Simulation summary

Task: estimate the GGA-PBEsol result for B20 CrGe (space group P2_13, No. 198) (under 9 GPa).
Answer: density of states within about 0.2 eV of the Fermi level 1.001 states/eV per atom, spin polarisation near the Fermi level 18.05 % and largest spin moment on one atom 0.546 μB

Q: What does PET-OMat-S (machine-learned potential) give for MoCr2AlC2 (space group P6_3/mmc, No. 194) (remark: without LO-TO splitting)?
A: The highest zone-center phonon frequency is 633 cm-1.

Q: What does GGA-PBEsol give for SrLiSb (space group P6_3/mmc, No. 194)?
A: The computed band gap is 0.60 eV.

Task: estimate the PBEsol+DMFT result for Nb3Ru4Pt (space group I4/mmm, No. 139).
Answer: largest lasting moment of a d shell in the paramagnet 0.104 μB, largest instantaneous moment of a d shell 1.718 μB and mass enhancement of the quasiparticles 1.125

Q: What does vdW-DF-C09 give for HfTaNb2S8 (space group C2/m) (+1% biaxial strain in the (100) plane)?
A: The density of states within about 0.4 eV of the Fermi level is 0.399 states/eV per atom.

Task: estimate the r2SCAN meta-GGA result for Ir3B2 (space group Imma).
Answer: lattice constant a 2.839 Å, lattice constant b 5.723 Å, lattice constant c 14.52 Å, density 16.85 g/cm³ and mean distance to the nearest neighbour 2.115 Å

Q: What does SevenNet-l3i5 (machine-learned potential) give for Zr6O3N (space group R-3, No. 148)?
A: The formation energy is -1.90 eV/atom.

Q: What does r2SCAN meta-GGA give for IrCu5 (space group P4/mmm, No. 123) (remark: doubtful)?
A: The lattice constant c is 10.56 Å.

Task: estimate the vdW-DF3-opt1 result for Cu3AsS2Se2 (space group Fmm2, No. 42) (+0.8% isotropic strain within the (100) plane).
Answer: density of states within about 0.2 eV of the Fermi level 0.249 states/eV per atom

Task: estimate the r2SCAN meta-GGA result for Ta3Ru3AgAl (space group Pmm2, No. 25).
Answer: density 12.97 g/cm³, mean distance to the nearest neighbour 2.514 Å, lattice constant a 5.055 Å, lattice constant b 5.058 Å, lattice constant c 4.911 Å and mean distance from the Ta site to its first shell of neighbours 2.831 Å

Q: What does r2SCAN meta-GGA give for Hg3Zn3Se4Te2 (space group P3m1, No. 156) (under uniaxial strain of -4.5% in the [0001] direction, other dimensions fixed)?
A: The energy relative to the unstrained cell is 17.56 meV/atom and the uniaxial stress, positive in tension is -4.435 GPa.

Task: estimate the DFT-LDA result for Ti2GaN (space group R-3m, No. 166).
Answer: formation energy -1.57 eV/atom

Q: What does GGA-PBEsol give for icosahedral boron arsenide (B6As) (+2.25% shear deformation between [0001] and [11-20])?
A: The mean electron effective mass is 0.33 m_e.

Task: estimate the r2SCAN+D3(BJ) result for Sn2PtS6 (space group C2/m, No. 12) (-0.5% isotropic strain within the (001) plane).
Answer: volume 21.5 Å³/atom

Q: What does GGA-PBEsol give for Ag4Au5Zn (space group P2/m, No. 10) (under uniaxial strain of +1% in the [100] direction, other dimensions fixed)?
A: The density of states within about 0.2 eV of the Fermi level is 0.284 states/eV per atom, the energy relative to the unstrained cell is 0.999 meV/atom and the uniaxial stress, positive in tension is 1.952 GPa.

Q: What does r2SCAN meta-GGA give for HgCdSTe (space group R3m) (+2% biaxial strain in the (0001) plane, other dimensions held)?
A: The energy relative to the unstrained cell is 6.903 meV/atom and the mean in-plane stress, positive in tension is 1.862 GPa.

Q: What does EAM (force field) give for MoW6Al (space group P4/mmm)?
A: The bulk modulus is 251 GPa.

Task: estimate the HSE06 hybrid DFT result for ordered InSb0.5As0.5 (space group P-6m2, No. 187).
Answer: density of states within about 0.4 eV of the Fermi level 0.345 states/eV per atom

Task: estimate the r2SCAN meta-GGA result for AgNCO (space group Cm) (remark: doubtful: it includes the strain energy of another functional's geometry).
Answer: formation energy -0.28 eV/atom

Q: What does r2SCAN+D3(BJ) give for Hf3S5Te (space group P3m1, No. 156) (+3.6% isotropic strain within the (0001) plane)?
A: The lattice constant a is 3.799 Å, the lattice constant c is 17.82 Å, the density is 6.138 g/cm³, the mean distance to the nearest neighbour is 2.601 Å, the shortest distance from S to its first shell of neighbours is 2.537 Å and the longest distance from S to its first shell of neighbours is 2.577 Å.

Q: What does GGA-PBEsol give for shandite-type Ni3In2Se2 (-0.5% strain applied along the [1-100] axis)?
A: The mean transverse strain is 0.170 %.

Task: estimate the r2SCAN meta-GGA result for ZnAl2SnN4 (space group Pm, No. 6).
Answer: mean electron effective mass 0.20 m_e

Q: What does DFT-LDA give for Ga3AlN4 (space group P3m1)?
A: The mean electron effective mass is 0.22 m_e.

Q: What does rVV10+SOC give for RhCo4 (space group I4/m, No. 87)?
A: The density of states within about 0.2 eV of the Fermi level is 1.349 states/eV per atom, the largest spin moment on one atom is 1.686 μB and the largest orbital moment on one atom, in size is 0.074 μB.

Task: estimate the PET-OMat-S (machine-learned potential) result for Zr4TaGe3 (space group I4/mcm, No. 140).
Answer: lowest optical phonon at the zone centre (negative if imaginary) 80.83 cm⁻¹

Task: estimate the r2SCAN meta-GGA result for Sc4RuCu2Zn (space group R-3m, No. 166).
Answer: computed band gap 0.00 eV

Q: What does GGA-PBEsol give for MgAlInSnO6 (space group R3, No. 146)?
A: The formation energy is -2.27 eV/atom.

Task: estimate the GGA-PBEsol result for Ge3Si3N8 (space group R3).
Answer: volume 10.4 Å³/atom

Task: estimate the GGA-PBEsol result for V2IrNi2Si4 (space group P3m1, No. 156) (-1% strain applied along the [0001] axis).
Answer: volume 14.0 Å³/atom

Task: estimate the MACE-MPA-0 (machine-learned potential) result for Ni2Pd5 (space group C2/m, No. 12) (remark: without LO-TO splitting).
Answer: highest zone-center phonon frequency 205 cm-1

Q: What does CHGNet 0.3.0 (machine-learned potential) give for BaHfNb2O8 (space group P-3m1, No. 164)?
A: The volume is 18.7 Å³/atom.

Task: estimate the r2SCAN meta-GGA result for BaTi2O5 (space group Pnma, No. 62).
Answer: mean electron effective mass 2.09 m_e